At the DFT-HSE06 level, nitrogen substituting for oxygen in amorphous InGaZnO4 with a low density of 5.53 g/cm³ (at an O site originally bonded to Ga at 1.86 Å, Zn at 1.96 Å, In at 2.11 Å) (remark: a learned potential made the glass; not checked against measurements, and a related check on crystals missed; the RPA puts such levels lower in energy; one site in one model) shows a transition level below conduction band (+1/-1) of 0.87 eV.